Calculated properties

Task: estimate the r²SCAN+rVV10 result for the monoclinic TlSb2I3 (20-3) surface (space group C2/m, no. 12).
Answer: surface energy per unit area 0.19 J m-2